Calculated properties

With HSE06, we obtain for Cu substituting for Co in V6RuCo in Pm-3 (1 in 4) an average DOS within approximately ±0.4 eV of the Fermi level of 0.520 states/eV per atom.
Calculations on a neutral scandium vacancy (next to 3 Rh, 1 Sc and 12 Zn) in monoclinic Sc3RhZn8 in Cm, no. 8 (simulation box of 36 atoms) with r²SCAN+SOC yield an average DOS within approximately ±0.4 eV of the Fermi level of 0.492 states/eV per atom.
Calculations on RhZn7 in Fm-3m with LDA yield an average DOS within approximately ±0.4 eV of the Fermi level of 0.344 states/eV per atom.
Calculations on gallium replacing lithium in cubic Li3BaNb4O12 in Im-3, no. 204 (substitution level 1/6) with HSE06 yield an average DOS within approximately ±0.4 eV of the Fermi level of 0.125 states/eV per atom.
Calculations on monoclinic WSn3S5Se3 in Cm, no. 8 with HISS yield an average DOS within approximately ±0.4 eV of the Fermi level of 0.307 states/eV per atom.
Calculations on a neutral titanium vacancy in triclinic Zr2Ti2Se5Te3 in P1, no. 1 (simulation box of 36 atoms) with rVV10 yield an average DOS within approximately ±0.4 eV of the Fermi level of 0.371 states/eV per atom.
Calculations on aluminum replacing magnesium in tetragonal MgRh4Zn2In in P4/mmm, no. 123 (substitution level 1/4) with r2SCAN yield an average DOS within approximately ±0.4 eV of the Fermi level of 0.438 states/eV per atom.
Calculations on a neutral C interstitial in Mg14NiSn in P-6m2 (32-atom cell) with vdW-DF2 (remark: doubtful: the cells may differ in a second way, such as a distortion that only some of them made, so their differences needn't come from the stated change) yield an average DOS within approximately ±0.4 eV of the Fermi level of 0.381 states/eV per atom.